r2SCAN predicts that Pd diffusion along the coincidence interface between Rh (111) and the O-terminated (0001) face of α-quartz SiO2 (13:4 supercell match, relative rotation 13.9°, with the strain (-1.5% and -1.5%) applied to SiO2) (remark: this method missed its lab check; an idealized interface) has a Pd–V pair migration energy along [-101] (Rh sites) of 2.20 eV, a Pd–V pair migration energy along [1-21] (Rh sites) of 2.20 eV, a migration energy of the Pd interstitial or interstitialcy along [-101] of 1.84 eV and a migration energy of the Pd interstitial or interstitialcy along [1-21] of 1.84 eV.